DFT results

[rev-vdW-DF2] alpha-SnO (P4/nmm): energy relative to the Cmc21 phase = -118.6 meV atom⁻¹